Computed values

a shorted capacitor of tetragonal (P4mm) PbZr0.5Ti0.5O3 (001) between Rh(001) electrodes, 16 cation planes thick, ending in (Zr,Ti)O2 below and PbO above, ordered alloy, fcc Rh strained to fit the film, single domain by TASK on r2SCAN+rVV10 geometries (remark: not checked against measurements; the electrode is strained by up to 6.0%; an interface reacted) -> polarisation-induced change in mean electron barrier Δφn (both interfaces, up state minus down state) 0.47 eV
short-circuited TiN(111)/Hf0.5Zr0.5O2(001)/TiN(111) capacitor with a polar Pca2_1 film and Ti-terminated electrodes, 8 cation planes thick, ordered alloy, rock-salt TiN strained to fit the film, abrupt single-domain model, polarization counted from cubic fluorite, with 1/2 O removed and 1/2 F added for each outermost cation at its top interface by r2SCAN+rVV10 (remark: not checked against measurements) -> polarisation-induced change in mean electron barrier Δφn (both interfaces, up state minus down state) 0.18 eV, energy difference between the two polarisation directions (upward minus downward) -0.19 J/m2, top-contact voltage for zero energy difference between opposite polarizations, to linear order 0.19 V
ferroelectric Pca2_1 ZrO2(001) film sandwiched between Mo(110) electrodes under short-circuit conditions, 8 cation planes thick, bcc Mo strained to fit the film, abrupt single-domain model, polarization counted from cubic fluorite, with 1 O removed for each outermost cation at its top interface by r2SCAN+rVV10 (remark: not checked against measurements) -> polarisation-induced change in mean electron barrier Δφn (both interfaces, up state minus down state) -0.44 eV, top-contact voltage for zero energy difference between opposite polarizations, to linear order -0.28 V